DFT results

Calculations on rhombohedral AgAsO3 in No. 148 with r²SCAN yield a volumetric mass density of 6.421 g/cm3, a nearest-neighbor distance averaged over all atoms of 1.946 angstrom, a lattice parameter a of 4.905 angstrom, a unit-cell parameter c of 17.19 angstrom and an average Ag-site bond length (3 nearest neighbors) of 2.380 angstrom. With SevenNet-0+D3(BJ) (machine-learned potential), we obtain for orthorhombic Br in No. 69 (P = 2 GPa) (remark: doubtful: it relaxed to a cell whose proportions differ from the given one's by over 8%) a softest optical mode frequency at q = 0 (negative if unstable) of -58.08 1/cm. With HSE06, we obtain for orthorhombic Ba6Sr2MgCa3 in No. 44 a formation energy of 0.04 eV atom⁻¹. With DD-r2SCANH, we obtain for rhombohedral HgSnF6 in No. 148 (cell parameters taken from HgPbF6) a computed Eg^dir of 7.396 eV. Calculations on trigonal ordered WS0.75Se1.25 in No. 156 (-1.2% (0001) biaxial strain) with GFN1-xTB (tight binding) (remark: doubtful: it relaxed to a cell whose proportions differ from the given one's by over 8%) yield a volume of 17.7 Å3/atom. Calculations on rhombohedral MgSc2Se4 in No. 166 with HSE06+D3 yield a softest optical mode frequency at q = 0 (negative if unstable) of 21.12 1/cm. Calculations on La2AuSi in Amm2 with GGA-PBEsol yield a Poisson's ratio from the Hill-averaged bulk and shear moduli of 0.330, an isotropic aggregate VP of 3.506 km/s, a S-wave velocity of the polycrystalline material of 1.768 km/s and a Debye characteristic temperature from elastic data of 199.3 K. With LC-ωPBE, we obtain for trigonal HfSnS4 in No. 164 ((1,1) superlattice) a computed band gap of 6.72 eV.